Calculated properties

Sc2SrSi3O10 (P21/m, #11)
functional: DFT-r2SCAN
NN Si–O separation: 1.61 Å
NN Sc–O separation: 2.06 Å
NN Sr–O separation: 2.54 Å

Sn2Co2BaO7 (C2/m, #12), at 300 K
functional: r2SCAN+U
κ_L,a: 4.2 W/(m K)
κ_L along b: 4.0 W/(m K)
LTC along the c-axis: 3.0 W/(m K)

Ca6GeO8 (Fm-3m, #225), at 600 K
functional: DFT-r2SCAN
median mean free path of heat-carrying phonons: 22 nm
median group velocity of heat-carrying phonons: 4.3 km s⁻¹
median τ_ph (heat carriers): 4.7 ps

Sr2ScGaO5 (Ima2), electrons
functional: r2SCAN + SOC
Seebeck coefficient at 600 K and a carrier concentration of 1e+18 cm⁻³: -489 μV/K
Seebeck coefficient at 600 K and a carrier concentration of 1e+19 cm⁻³: -294 μV/K
Seebeck coefficient at 600 K and a carrier concentration of 1e+20 cm⁻³: -122 μV/K